Computed values

Formula	Space group	Case	Functional	Bulk modulus [GPa]
V2WRe2	R-3m	-	PET-OMat-S (machine-learned potential)	277
Co3AgAl4	P3m1	-	r²SCAN+rVV10	128
YLa3O6	R-3	-	PBEsol	98
NdCuIn3	I4mm	-	MACE-MPA-0 (machine-learned potential)	66
Nb3Ta2Mo2	R-3m	on the lattice of Nb3Ru2Mo2	PET-OMAD-S (machine-learned potential)	250
CdZn2S3	P3m1	-	MACE-MPA-0 (machine-learned potential)	61
SrY2S4	P2/m	-	PBEsol	51
Mn2NiZnC	P4/mmm	-	PBEsol	210
Cr3Ru	Pm-3n	on the lattice of Cr3Co	PET-OMat-S (machine-learned potential)	373
kesterite Cu2ZnSiS4	I-4	-	r²SCAN	87
BaIrPtS6	P312	-	MACE-MPA-0 (machine-learned potential)	46
Co5CuAg6	Cmmm	-	PBEsol	145
Mg2Cu2PAs	P-6m2	-	PET-MAD-S 1.6 (machine-learned potential)	81
BaMgS2	Pmmn	-	MACE-MPA-0 (machine-learned potential)	51
SrPdSn2	Cmcm	-	PET-OMat-S (machine-learned potential)	52
Cu3AsCl3	Pm	-	PET-OMAD-S (machine-learned potential)	27